{"formula": "Ni3Ag5Au4In4", "sg": "P-43m", "xc": "MACE-MPA-0 (machine-learned potential)", "remark": "doubtful: the cell and its end members may not have kept one structure", "ΔE_mix vs. Fm-3m Ni2AuIn and Fm-3m Ag2AuIn [meV per atom]": 50.44}